Simulation summary

Formula  Space group  System  Functional  Remark  Result  experiment
zinc-blende-type Al0.75Sc0.25N alloyed with Ca and Zr at cation fractions of 8.33% and 8.33%, respectively  -  stress-free, one quasi-random Al28Sc12Zr4Ca4N48 cell  DFT-LDA  not checked against measurements  cell parameter a 4.572 Å  -
Al0.75Sc0.25N in the sodium chloride structure with Hf occupying 2.08% of the cation positions and C occupying 2.08% of the anion positions  -  stress-free, one quasi-random Al35Sc12HfCN47 cell  DFT-LDA  not checked against measurements  cell parameter a 4.154 Å  -
anatase TiO2 with 1 La for Ti and 1 Cl for O in 16 formula units  -  lowest arrangement found, stress-free, space group P1, the ideal anatase cell's axes a ≤ b  DFT (PBEsol)  not checked against measurements  lattice parameter along the a axis 3.775 Å; unit-cell edge length b 3.836 Å; c-axis length 10.372 Å; volume per f.u. 37.53 Å3; largest cell-angle deviation Δθ_max from 90° 2.3 °  -
cation–anion codoped Pca2₁ HfO2 (Al on 6.25% of cation sites, H on 3.12% of anion sites)  -  stress-free, one quasi-random Hf30Al2O62H2 cell  DFT (r2SCAN)  not checked against measurements  cell parameter a 5.249 Å; cell parameter b 5.002 Å; unit-cell parameter c 5.022 Å  -
AlN with dual cation substitution by Zn (8.33%) and Hf (8.33%) in the layered-hexagonal (h-BN-type) phase, layers held planar  -  clamped to the wurtzite phase's (0001) plane at -3% biaxial strain, one quasi-random Al40Zn4Hf4N48 cell  DFT (PBEsol)  not checked against measurements  cell parameter a 3.074 Å; unit-cell parameter c 4.739 Å  -
TiCo  Pm-3m, No. 221  -  DFT (r2SCAN)  run without spin, though r2SCAN and PBEsol would make the crystal ferromagnetic  unit-cell edge length a 2.954 Å  a = 2.994 Å (cubic)
perovskite BaTiO3 with 2 La for Ba and 2 Ga for Ti in 8 formula units  -  one quasi-random cell, stress-free, space group Cm, pseudocubic axes a ≤ b ≤ c  DFT (PBEsol)  not checked against measurements  lattice parameter along the a axis 3.942 Å; unit-cell edge length b 3.961 Å; c-axis length 3.961 Å; volume per f.u. 61.86 Å3; mean metal–anion–metal bridging angle between octahedra 174.3 °; largest cell-angle deviation Δθ_max from 90° 0.1 °  -
Al2Pt  Fm-3m, No. 225  fluorite-type structure, under a constant hydrostatic pressure of 8 GPa  DFT (PBEsol)  -  unit-cell edge length a 5.796 Å  Al2Pt (cF12, Fm-3m) at ambient pressure: a = 5.92 Å
polar orthorhombic (Pca21) HfO2 with Sr on 6.25% of the cation sites and W on 6.25% of the cation sites  -  stress-free, one quasi-random Hf28Sr2W2O64 cell  DFT-LDA  not checked against measurements  cell parameter a 5.195 Å; cell parameter b 5.009 Å; unit-cell parameter c 5.029 Å  -
NaCl-type MgO–BeO superlattice with (111) orientation  -  4 and 2 cation planes in turn, stress-free, space group P21/m, pseudocubic axes a ≤ b ≤ c  r2SCAN+rVV10  not checked against measurements  lattice parameter along the a axis 3.975 Å; unit-cell edge length b 3.975 Å; c-axis length 4.418 Å; volume per f.u. 17.44 Å3; largest cell-angle deviation Δθ_max from 90° 2.3 °  -
zinc-blende-type Al0.67Sc0.33N alloyed with Mg and Si at cation fractions of 4.17% and 4.17%, respectively  -  stress-free, one quasi-random Al28Sc16Si2Mg2N48 cell  DFT-LDA  not checked against measurements  cell parameter a 4.498 Å  -